Simulation summary

Crystal; Space group; Functional; Centre of the most intense infrared absorption band [1/cm]; Integrated molar absorption coefficient of the strongest IR band [km/mol]; sum of IR intensities [km/mol]; Highest infrared-active longitudinal optical mode frequency [1/cm]
GeAs2O7; P-1, #2; DFT (r2SCAN); 851; 1053; 6545; 983